Q: What does hybrid DFT (HSE06) give for a neutral missing Sb atom (V_Sb) (site 1 of 3) in InGa₆As₄Sb₃ (P1) (28-site supercell, all Δμ = 0 relative to the elemental phases) (remark: doubtful: it includes the strain energy of another functional's geometry)?
A: The formation energy is 2.93 eV.

Q: What does r²SCAN+D3(BJ) give for a neutral P vacancy (site 2 of 2) in Ga7P6As (R3) (28-atom cell, from the pure elements) (remark: doubtful: it includes the strain energy of another functional's geometry)?
A: The formation energy is 4.18 eV.

Q: What does rVV10 give for a neutral missing S atom (V_S) in Hf₃Sn₂S₂Se₈ (P3̄m1) (45-site supercell, all Δμ = 0 relative to the elemental phases)?
A: The formation energy is 1.21 eV.

Q: What does DFT (PBEsol) give for neutral antisite Ga on the Ni sublattice (Ga_Ni) (site 3 of 5) in CrNi₁₄Ga (P4/mmm) (32-site supercell, all Δμ = 0 relative to the elemental phases)?
A: The formation energy is -1.18 eV.